Calculations on Mg3ZnO4 in No. 123 with r2SCAN+D4 yield a cell volume per atom of 9.3 Å³ per atom.
Calculations on rocksalt hafnium(III) nitride in No. 225 ((001) biaxial strain, ε∥ = +3%, ε⊥ = 0) with r2SCAN meta-GGA (remark: doubtful) yield a strain energy of 42.22 meV per atom.
Calculations on In2SbAlN4 in I-4 with DFT (PBEsol) (remark: doubtful: the gap is so narrow that the bands may be crossed or inverted) yield a calculated minimum direct band gap of 0.199 eV.
Calculations on In4AsN3 in No. 215 with DFT (PBE) yield a cell volume per atom of 19.0 Å³ per atom.
Calculations on Li4Fe2OF8 in Cc with r2SCAN meta-GGA yield a highest spin magnetic moment among all atomic sites of 4.180 μB.
With TPSS, we obtain for SiSn in No. 186 (+0.5% biaxial strain parallel to (0001)) a strain energy of 0.606 meV per atom and an avg. in-plane stress (+ = tension) of 0.681 GPa.
Calculations on RbMnO2 in No. 1 with r2SCAN meta-GGA yield a total magnetic moment per atom of 0.00 μB/atom.
With r2SCAN+rVV10, we obtain for ZnC6 in No. 191 (same cell size and shape as AgC6) (remark: doubtful) a DOS within ~0.2 eV of EF of 0.029 states/eV per atom.